Computed values

formula; case; functional; WF [eV]
clean (110) surface of RuO2; surface unit cell of 1.18 nm²; r²SCAN+rVV10; 5.67